Calculated properties

With LDA, we obtain for CoNi5PtRu in P4/mmm a density of states within about 0.2 eV of the Fermi level of 1.652 states/eV per atom, a spin polarisation near the Fermi level of -12.99 % and a largest spin moment on one atom of 1.616 μB.

Calculations on SnCd3Se2Te2 in R3m with rVV10 yield a density of states within about 0.2 eV of the Fermi level of 0.193 states/eV per atom.

Calculations on VW in Fd-3m with LDA yield a density of states within about 0.2 eV of the Fermi level of 0.824 states/eV per atom and a mean Fermi velocity of 5.552 10⁵ m/s.

With HSE12, we obtain for Ag3PdNi in P2/m (at 4 GPa) (remark: doubtful: the cell isn't fully relaxed) a density of states within about 0.2 eV of the Fermi level of 0.216 states/eV per atom, a spin polarisation near the Fermi level of -1.35 % and a largest spin moment on one atom of 1.023 μB.

Calculations on Cu4NbPt in F-43m (biaxial ε∥ = +0.8%, (110) plane) with PBEsol yield a density of states within about 0.2 eV of the Fermi level of 0.605 states/eV per atom, an energy relative to the unstrained cell of 1.780 meV/atom and a mean in-plane stress, positive in tension of 2.773 GPa.

With r2SCAN+SOC, we obtain for HfN3TiV in P3m1 (biaxial ε∥ = +0.8%, (0001) plane) a density of states within about 0.2 eV of the Fermi level of 0.503 states/eV per atom, an energy relative to the unstrained cell of 1.725 meV/atom and a mean in-plane stress, positive in tension of 3.443 GPa.

Calculations on Ge6SiSn in R3m with r2SCAN yield a density of states within about 0.2 eV of the Fermi level of 0.015 states/eV per atom.

Calculations on GeMoTe3 in R-3 with optB88-vdW yield a density of states within about 0.2 eV of the Fermi level of 0.426 states/eV per atom, a spin polarisation near the Fermi level of 48.58 % and a largest spin moment on one atom of 2.202 μB.

With r2SCAN+SOC, we obtain for Ni6TaV in Cmmm (uniaxial [100] strain of +1%) a density of states within about 0.2 eV of the Fermi level of 0.525 states/eV per atom.

With r2SCAN, we obtain for Al4Sc5Y in P4/mmm (remark: doubtful: the average over energy may be far from the value at the Fermi level itself, and can even change the other way) a density of states within about 0.2 eV of the Fermi level of 0.672 states/eV per atom.

Calculations on Sr2Cd2SiGe in P4mm with WC yield a density of states within about 0.2 eV of the Fermi level of 0.217 states/eV per atom.

With r2SCAN-L, we obtain for Ba2CaNbO6 in C2/m a density of states within about 0.2 eV of the Fermi level of 0.958 states/eV per atom.